Calculated properties

bare Co(0001), surface Co atom (bonded to 9 Co, and to O and C of the adsorbate; 0.1 Å above the adsorbate-free surface's top heavy atom) beside the adsorbed product of the step W(CO)5* → W(CO)4* + CO* (earlier: W(CO)6 dissociates at its bond to CO), coverage 1.19 per nm²; RPBE ΔSCF on r2SCAN+rVV10 geometries (remark: its lab check passed, but had no case like this; its calibration, in a metal, may not carry over; the product may have lower forms; about the mean of a spin-split line); Co 2p3/2 core-level binding energy relative to E_F (calibrated against one experimental peak) 778.12 eV